Computed values

## InSI (indium thioiodide) [#59]
r2SCAN+rVV10 results
E_form: -0.69 eV per atom

## Os3O3Br4Cl2 [Immm]
optB86b-vdW results
E_form: -0.63 eV per atom

## Al2Mg2Se4S [#164]
rev-vdW-DF2 results
E_form: -1.10 eV per atom

## Li2CoCrO4 [P2/m]
r2SCAN+U results
E_form: -2.04 eV per atom

## NbVB4 [P6/mmm]
r2SCAN results
E_form: -0.75 eV per atom

## LiUNbO6 [P21/c]
r2SCAN results
E_form: -3.00 eV per atom

## Pt3IrB2 [#6]
r2SCAN results
E_form: -0.22 eV per atom

## Cu3TaTe2S2 [Cmm2]
r2SCAN results
E_form: -0.52 eV per atom